Computed values

Formula, Space group, Case, Theory, Remark, Result
monoclinic ZrO2, P21/c, "Cl on O's site next to a vacancy of O, charge -1, on the O site with 3 Zr at 2.05 to 2.16 Å, atom: O with 4 Zr at 2.16 to 2.30 Å, 3.0 Å from the defect", r2SCAN ΔSCF, such values missed their lab check, "O 1s BE shift referenced to the same crystallographic site in the pristine host -0.43 eV; O 1s core-level binding energy shift relative to the average over O sites in the perfect crystal -0.20 eV; initial-state term of ΔE_B(O 1s) (defective minus perfect crystal, same site) -0.29 eV; final-state contribution to the O 1s core-level shift relative to the same site in the perfect crystal -0.14 eV"
amorphous In-Zn mixed oxide with a molar In-to-Zn ratio of 5:1, -, "In atom (with a share of the trapped electrons; neighbours O at 2.07, 2.15, 2.23 and 2.62 Å; H at 2.18 Å; nearest metal In at 2.97 Å; 1.72 Å from the defect) at an O vacancy holding one H (charge -1; as H on metal; the missing O was bonded to 4 In; nearest metals In at 1.7 Å, In at 2.4 Å, In at 2.4 Å, In at 2.8 Å and Zn at 3.4 Å)", HSE06 ΔSCF on r2SCAN geometries, "not checked against measurements; a learned potential made the glass; metals trap two of the electrons, and in HSE06 such forms are almost never as stable as charge +1; without the cell's charged background, about 0.2 eV higher per unit of positive charge", In 3d core-level binding energy shift relative to the In average in the defect-free film -0.23 eV
"amorphous multicomponent oxide with In, Ga and Zn cations in a mole ratio of 2:1:1", -, "Zn atom (bonded to 5 O; to 4 O without the defect; 3.00 Å from the defect) at an O vacancy with one H 3.4 Å away (charge -1; as H on metal; the missing O was bonded to 3 In and 1 Zn; the metals nearest to the vacant site are Ga at 1.6 Å, In at 1.7 Å, In at 2.4 Å, Zn at 3.0 Å and In at 3.6 Å)", HSE06 on r2SCAN geometries, "such values missed their lab check; a learned potential made the glass; metals trap two of the electrons, and in HSE06 such forms are almost never as stable as charge +1", ⁶⁷Zn quadrupolar coupling constant C_Q -10.2 MHz
tetragonal GeO2, -, "Ni on the Ge site (NiGe), net magnetization 0 μB (q = 0), 1 μB (q = -1)", hybrid DFT (HSE06), "such barriers missed their lab check, and real ones can be far lower", "Marcus electron-capture barrier, q = 0 0.70 eV; classical thermal barrier for hole capture from the 1D configuration-coordinate model, starting charge state -1 0.01 eV; Marcus hole-capture barrier, q = -1 0.01 eV"
V_Ga + 3 H near the Al2O3/GaN(0001) interface, -, "0.8 Å deep in GaN, interface 1, Ga-face (0001) GaN/Al2O3", DFT (r2SCAN), one site in one model; the defect moves or rebonds away from this site; includes a wider rearrangement of the stack; not checked against measurements, "binding energy of 3 H relative to free atoms (positive = bound), in charge state +3 before and after 10.07 eV; binding energy of 3 H relative to free atoms (positive = bound), in charge state +2 before and after 10.08 eV; binding energy of 3 H relative to free atoms (positive = bound), in charge state +1 before and after 12.83 eV; E_b relative to 3 isolated H atoms (E_b > 0 if bound), E_F at the valence band maximum of GaN 10.63 eV"
bare Ge(100) slab with p(2×2) dimer buckling, -, "N atom (in C6H18N3Sn; bonded to 2 C and Sn) of reacted Sn(NMe2)4 (split into C6H18N3Sn (on Ge) and C2H6N (on Ge)), adsorbate coverage of 0.78 per nm²", r2SCAN ΔSCF on r2SCAN+rVV10 geometries, not checked against measurements; other products may be lower, "N 1s core-level shift relative to N bonded to 2 C and Sn in gas-phase Sn(NMe2)4 -0.75 eV; initial-state contribution to ΔE_B(N 1s), referenced to the N site with one Sn and 2 C neighbors in Sn[N(CH3)2]4(g) 0.59 eV; core-hole screening contribution to the nitrogen 1s shift relative to N bonded to 2 C and Sn in gaseous Sn(NMe2)4 -1.34 eV"
α-Al2O3, "R-3c, rhombohedral", "Ag on the Al site (AgAl), charge +1, spin 1/2, about C1 symmetry, nucleus: O with 3 Al at 1.85 to 1.99 Å and 1 Ag at 2.12 Å, 2.12 Å from the atom with the most spin", r2SCAN on HSE06 geometries, -, site spin magnetisation (Voronoi-cell integration) 0.231 electrons
"polar orthorhombic (Pca21) Hf0.5Zr0.5O2 with La on 6.25% of the cation sites, Gd on 6.25% of the cation sites and compensating vacancies on 3.12% of the O sites", -, "stress-free, one quasi-random Hf14Zr14La2Gd2O62 cell, single domain, axis 1 the long one and 3 along the polarization as counted from fluorite", r2SCAN+rVV10, not checked against measurements, piezoelectric tensor component e33 -1.02 C/m²; piezoelectric tensor component e31 -0.57 C/m²; piezoelectric tensor component e32 -1.08 C/m²; piezoelectric tensor component e15 0.14 C/m²; piezoelectric tensor component e24 0.69 C/m²
amorphous In-Ga mixed oxide with a molar In-to-Ga ratio of 3:1, -, "O atom (bonded to 2 In and 2 Ga; 3.77 Å from the defect) at interstitial H (charge -1; as a hydroxyl; nearest metals Ga at 2.3 Å, In at 2.4 Å, Ga at 2.6 Å, In at 2.6 Å and In at 3.4 Å)", DFT (r2SCAN), "not checked against measurements; a learned potential made the glass; it may ionize in a larger cell; metals trap two of the electrons, and in HSE06 such forms are almost never as stable as charge +1; without the cell's charged background, about 0.2 eV higher per unit of positive charge; with the core hole its sign may differ", initial-state oxygen 1s core-electron binding energy minus its mean value in the film without defects 0.38 eV; initial-state chemical shift of the O 1s XPS binding energy from the same atom's defect-free value -0.11 eV
Ta5N6, "P6_3/mcm, hexagonal", "O at an interstitial site (O_{i}), lowest-energy site, O coordinated by 3 Ta and 4 N", DFT (r2SCAN), "the real crystal is probably full of vacancies, unlike this ideal one", partial charge on oxygen from Bader analysis -1.06 e; Bader atomic volume of oxygen 9.1 Å³
bilayer of MoSiGeN4 (N-Ge-N-Mo-N-Si-N from the bottom) on MoSiGeN4 (N-Si-N-Mo-N-Ge-N from the bottom) sliding from AbBcBbA BaAcAaB to AbBcBbA CbBaBbC stacking, -, "bottom-up stacking notation, uppercase anions", optB86b-vdW, not checked against measurements, lattice parameter fixed to that of the isolated monolayer 2.953 Å; peak interlayer shear stress (out of AbBcBbA BaAcAaB stacking) 939 MPa
SrTiO3 in the cubic Pm-3m structure with 4.17% of the O atoms replaced by Cl (2.1×10²¹ cm⁻³), -, "neutral dopants on a regular lattice, r2SCAN cell of the dopant-free crystal, SOC off", HSE06 on r2SCAN geometries, not checked against measurements; forms that distort the whole host were lower, doping-induced shift of the lowest VBM-derived level -0.097 eV; spectral weight of the lowest VBM-derived level 57 %; ΔE on doping of the 2nd-lowest split VBM level -0.002 eV; spectral weight w of the second-lowest-lying state split from the VB edge 33 %
Ba/W co-doped tetragonal Hf0.5Zr0.5O2 (P42/nmc) with 6.25% Ba and 6.25% W on the cation sites, -, "relaxed lattice parameters and positions (zero stress), one Hf14Zr14Ba2W2O64 SQS, no configurational averaging", DFT (r2SCAN), "not checked against measurements; the tetragonal cell is distorted, and is tetragonal only on average", average high-frequency dielectric constant ε_∞ 4.90
MgO, Fm-3m, "Ga on Mg's site next to a vacancy of O, charge 0, spin 1/2, about C4v symmetry, nucleus: O with 5 Mg at 2.09 to 2.10 Å and 1 Ga at 2.34 Å, 2.34 Å from the atom with the most spin", DD-PBE0 on HSE06 geometries, -, isotropic ¹⁷O hyperfine constant A_iso -63.2 MHz; ¹⁷O anisotropic HFCC A_aniso (A∥ = A_iso + 2A_aniso) -6.54 MHz; ¹⁷O C_Q -0.96 MHz; site spin magnetisation (Voronoi-cell integration) 0.046 electrons
SiHCl3 adsorbed on Si-terminated ZrSi2(021) (axes c < a < b), -, -, optB88-vdW//rev-vdW-DF2, the same calculation in rev-vdW-DF2 missed its lab check, "adsorbate binding energy (negative = attractive) -0.47 eV; E_form (ref. HCl(g), SiH4(g), H2(g)) -2.97 eV"
the transition state of the gas-phase ligand exchange NbBr5 + SiH(CH3)3 → NbHBr4 + SiBr(CH3)3, -, singlet path, ωB97X-D3(BJ), -, Nb-Br distance (breaking bond) 2.69 Å; Mayer bond order of the scissile niobium–bromine bond 0.67; Si-H distance (breaking bond) 1.80 Å; Mayer bond order of the scissile silicon–hydrogen bond 0.25; forming Nb–H bond length 1.75 Å; Mayer bond order of the forming Nb-H bond 0.63
a bilayer of GaSe-type GaInS2 (S-In-Ga-S from the bottom) on SnS2 sliding from AbC AbbA to AbC BccB stacking, -, "sites lettered from the bottom, anions in capitals, strained to a common lattice", r2SCAN+rVV10, not checked against measurements, unit-cell parameter 3.682 Å; biaxial strain in the SnS2 layer 0.74 %; biaxial strain of the GaSe-type GaInS2 (S-In-Ga-S from the bottom) layer -0.74 %; magnitude of the electrostatic potential step across a lone GaSe-type GaInS2 layer on this lattice 0.437 V; change in electrostatic potential difference across the slab (vacuum above minus vacuum below) -1.2 mV; out-of-plane 2D switchable polarisation (magnitude of ΔP_z/2) 0.005 pC/m
amorphous In-Zn mixed oxide with a molar In-to-Zn ratio of 1:2, -, "Zn atom (bonded to 4 O at 1.90 to 2.05 Å), quenched structure 6, no defects", LAK on r2SCAN geometries, such values missed their lab check; a learned potential made the glass, ⁶⁷Zn quadrupolar coupling constant C_Q -20.4 MHz
amorphous In-Ga mixed oxide with a molar In-to-Ga ratio of 2:1, -, "O atom (bonded to 2 In and 1 Ga; 3.91 Å from the defect) at an O vacancy holding two H (charge +2; as one H on metal and a hydroxyl; the missing O was bonded to 1 In and 2 Ga; nearest metals Ga at 2.0 Å, Ga at 2.1 Å, In at 2.4 Å, In at 3.0 Å and Ga at 3.7 Å)", DFT (r2SCAN), such values missed their lab check; a learned potential made the glass, C_Q(¹⁷O) 5.65 MHz; electric field gradient asymmetry parameter 0.22
"Si(100)-(2×1), with one Cl on each dimer atom", -, "one impact of a neutral 75 eV Ar atom, incident along the normal, aimed at a point 0.1 Å from the highest atom, which is Cl, on a line that passes 0.10 Å from Cl 1.9 Å above the top and 0.67 Å from Si at the top, slab at 0 K, depths below the host's highest atom, negative above it", r2SCAN molecular dynamics, "one trajectory, not a mean", instantaneous separation r between the projectile and its nearest neighbour at 37.2 fs 3.47 Å; instantaneous separation r between the projectile and its nearest neighbour at 69.6 fs 3.00 Å; instantaneous separation r between the projectile and its nearest neighbour at 152.2 fs 3.43 Å; instantaneous separation r between the projectile and its nearest neighbour at 236.2 fs 3.31 Å; instantaneous separation r between the projectile and its nearest neighbour at 278.2 fs 3.27 Å; instantaneous separation r between the projectile and its nearest neighbour at 362.2 fs 3.52 Å
non-crystalline In2O3, -, "one H2 molecule, at rest in the lowest-energy site of one cell, centered 2.08 Å from the nearest atom of the pristine glass, shortest contact H–O 1.89 Å", r2SCAN+rVV10, "a learned potential made the glass; for the intact gas, which may also react with the glass", QTAIM charge of the molecule -0.02 e; guest molecule bond length 0.765 Å; largest atomic displacement u_max (glass atoms only) 0.20 Å; ΔE_strain of the amorphous host 0.10 eV
H3O⁺-assisted Si–O bond cleavage by HF in the low-k organosilicate cluster model Si(CH3)2(OH)-OSiH3 in aqueous solution, -, "3 additional explicit water molecules, 1 M preassociated etchant, direct pathway without adduct formation", LC-ωPBE-D3(BJ)/SMD//B3LYP-D4, this method missed its lab check, "free energy of activation for Si–F bond formation with Si–O bond cleavage and 2 hydrogen transfers at 25 °C, measured from the isolated reactants 84.9 kJ/mol"
clean AlN(10-10) surface, -, "F atom (bonded to C; one of 4 alike) of intact adsorbed hexafluoroacetylacetone (enol), adsorbate coverage of 1.08 per nm²", r2SCAN on r2SCAN+rVV10 geometries, "at best metastable, as a reacted form is lower", "ground-state Bader charge of F -0.66 e; Bader atomic charge q(F) in the core-hole final state, hole charge counted 0.07 e; increase in the adsorbate's Bader electron population with the core hole (an overestimate of the charge transfer) 0.17; initial-state ΔBE(F 1s) range across like atoms (max − min) 0.49 eV"
4H-SiC, -, "pair made of vanadium on the Si site and a C self-interstitial, 4H polytype, charge -1, on the Si site with 4 C at 1.88 to 1.89 Å and the C site with 4 Si at 1.89 Å, atom: V with 5 C at 1.63 to 2.47 Å, part of the defect", r2SCAN ΔSCF, "such values missed their lab check, which had only other elements", "core-level shift of the V 2p binding energy, referenced to vanadium (V) substituting for Si in charge state +1 -3.51 eV; V 2p shift, initial-state part, referenced to the vanadium (V, not a vacancy) on Si site defect in charge state +1 -3.72 eV; final-state (screening) contribution to the V 2p core-level shift relative to substitutional vanadium (V, not a vacancy) on the Si site at charge +1 0.21 eV"